First-principles data

With r²SCAN+rVV10, we obtain for C16H10N4O4PbS2 (P2/c) a N–H nearest-neighbor distance of 1.02 angstrom, a C–H nearest-neighbor distance of 1.08 angstrom, a C–O nearest-neighbor distance of 1.27 angstrom, a C–N nearest-neighbor distance of 1.32 angstrom, a C–C nearest-neighbor distance of 1.38 angstrom and a C–S nearest-neighbor distance of 1.74 angstrom.
Calculations on Mn2TiSn (P4/mmm) with DFT (r2SCAN) yield a Mn–Sn nearest-neighbor distance of 2.80 angstrom and a Mn–Ti nearest-neighbor distance of 2.80 angstrom.
With r²SCAN+rVV10, we obtain for Ba4P2S (Fd-3m) a Ba–S nearest-neighbor distance of 3.12 angstrom and a Ba–P nearest-neighbor distance of 3.19 angstrom.
With DFT (r2SCAN), we obtain for AcTc2O8I (P-3m1) a Tc–O nearest-neighbor distance of 1.68 angstrom, an Ac–O nearest-neighbor distance of 2.58 angstrom and an Ac–I nearest-neighbor distance of 3.34 angstrom.
With DFT (r2SCAN), we obtain for Y5AsSe4 (Immm) an Y–As nearest-neighbor distance of 2.84 angstrom and an Y–Se nearest-neighbor distance of 2.88 angstrom.
With DFT (r2SCAN), we obtain for Li2SnF6 (P-31m) a Sn–F nearest-neighbor distance of 1.98 angstrom and a Li–F nearest-neighbor distance of 2.00 angstrom.
Calculations on Ag3Al5 (C2/m) with DFT (r2SCAN) yield an Ag–Al nearest-neighbor distance of 2.76 angstrom and an Al–Al nearest-neighbor distance of 2.78 angstrom.
With r²SCAN+rVV10, we obtain for GeClF3 (P2_1) a Ge–F nearest-neighbor distance of 1.69 angstrom and a Ge–Cl nearest-neighbor distance of 2.08 angstrom.
With DFT (r2SCAN), we obtain for Na4Ga3Si3O12Cl (P-43n) a Si–O nearest-neighbor distance of 1.63 angstrom, a Ga–O nearest-neighbor distance of 1.83 angstrom, a Na–O nearest-neighbor distance of 2.30 angstrom and a Na–Cl nearest-neighbor distance of 2.68 angstrom.
With DFT (r2SCAN), we obtain for KAmW2O8 (C2/m) a W–O nearest-neighbor distance of 1.77 angstrom, an Am–O nearest-neighbor distance of 2.41 angstrom and a K–O nearest-neighbor distance of 2.56 angstrom.
Calculations on Rb2CuBr4 (P4/mmm) with r²SCAN+U+rVV10 yield a Cu–Br nearest-neighbor distance of 2.43 angstrom and a Rb–Br nearest-neighbor distance of 3.48 angstrom.
Calculations on Zn2InGa8 (Cm) with DFT (r2SCAN) yield a Ga–Ga nearest-neighbor distance of 2.55 angstrom, a Zn–Ga nearest-neighbor distance of 2.61 angstrom and an In–Ga nearest-neighbor distance of 2.77 angstrom.
With DFT (r2SCAN), we obtain for Tm2Ni12P7 (P-6) a Ni–P nearest-neighbor distance of 2.13 angstrom and a Tm–P nearest-neighbor distance of 2.83 angstrom.
Calculations on PbNdInCl6 (P-31c) with r²SCAN+rVV10 yield a Nd–Cl nearest-neighbor distance of 2.75 angstrom, a Pb–Cl nearest-neighbor distance of 2.89 angstrom and an In–Cl nearest-neighbor distance of 3.14 angstrom.
With r²SCAN+rVV10, we obtain for Cs2AgBr3 (Pnma) an Ag–Br nearest-neighbor distance of 2.68 angstrom and a Cs–Br nearest-neighbor distance of 3.58 angstrom.
With DFT (r2SCAN), we obtain for SrCoC (P2_1/c) a Co–C nearest-neighbor distance of 1.86 angstrom and a Sr–C nearest-neighbor distance of 2.87 angstrom.
Calculations on Ti2Ag5 (I4/mmm) with DFT (r2SCAN) yield a Ti–Ti nearest-neighbor distance of 2.79 angstrom and an Ag–Ag nearest-neighbor distance of 2.89 angstrom.
Calculations on MoMnP (P2_1/m) with DFT (r2SCAN) yield a Mn–P nearest-neighbor distance of 2.29 angstrom and a Mo–P nearest-neighbor distance of 2.44 angstrom.
With DFT (r2SCAN), we obtain for Ca4RhIn (C2/c) a Ca–Rh nearest-neighbor distance of 2.87 angstrom and a Ca–In nearest-neighbor distance of 3.29 angstrom.
Calculations on Sr7Mg (Fm-3m) with DFT (r2SCAN) yield a Sr–Mg nearest-neighbor distance of 4.19 angstrom and a Sr–Sr nearest-neighbor distance of 4.19 angstrom.
Calculations on BaAu6Si (R-3m) with DFT (r2SCAN) yield an Au–Si nearest-neighbor distance of 2.46 angstrom and a Ba–Au nearest-neighbor distance of 3.58 angstrom.
With DFT (r2SCAN), we obtain for ScPuO5 (C2/c) a Pu–O nearest-neighbor distance of 1.87 angstrom and a Sc–O nearest-neighbor distance of 2.05 angstrom.
With r²SCAN+rVV10, we obtain for CsGaBiH (P3m1) a Ga–H nearest-neighbor distance of 1.62 angstrom, a Ga–Bi nearest-neighbor distance of 2.78 angstrom and a Cs–H nearest-neighbor distance of 2.82 angstrom.
With r²SCAN+U, we obtain for NaNi(CO3)(SO4) (P2_1) a C–O nearest-neighbor distance of 1.23 angstrom, a S–O nearest-neighbor distance of 1.46 angstrom, a Ni–O nearest-neighbor distance of 1.97 angstrom and a Na–O nearest-neighbor distance of 2.26 angstrom.
With DFT (r2SCAN), we obtain for TiMnCu4Al2 (P4/mmm) a Cu–Al nearest-neighbor distance of 2.58 angstrom, a Mn–Cu nearest-neighbor distance of 2.58 angstrom and a Ti–Cu nearest-neighbor distance of 2.58 angstrom.
With r²SCAN+U, we obtain for NaZnMoF6 (P-31c) a Zn–F nearest-neighbor distance of 2.04 angstrom, a Mo–F nearest-neighbor distance of 2.07 angstrom and a Na–F nearest-neighbor distance of 2.31 angstrom.
Calculations on NaInSnS4 (I-4) with r²SCAN+rVV10 yield a Sn–S nearest-neighbor distance of 2.40 angstrom, an In–S nearest-neighbor distance of 2.47 angstrom and a Na–S nearest-neighbor distance of 2.82 angstrom.
With DFT (r2SCAN), we obtain for Mg2GaVO6 (R3) a V–O nearest-neighbor distance of 1.75 angstrom, a Ga–O nearest-neighbor distance of 1.84 angstrom and a Mg–O nearest-neighbor distance of 2.00 angstrom.
Calculations on Cs4PbO4 (P2_1/c) with r²SCAN+rVV10 yield a Pb–O nearest-neighbor distance of 2.08 angstrom and a Cs–O nearest-neighbor distance of 2.79 angstrom.
With r²SCAN+rVV10, we obtain for K2CuBr4 (P4/mmm) a Cu–Br nearest-neighbor distance of 2.42 angstrom and a K–Br nearest-neighbor distance of 3.36 angstrom.
Calculations on La5PdZn4 (P4/mmm) with DFT (r2SCAN) yield a La–Pd nearest-neighbor distance of 3.18 angstrom and a La–Zn nearest-neighbor distance of 3.23 angstrom.
Calculations on YNiAl (P-62m) with DFT (r2SCAN) yield a Ni–Al nearest-neighbor distance of 2.51 angstrom and an Y–Ni nearest-neighbor distance of 2.84 angstrom.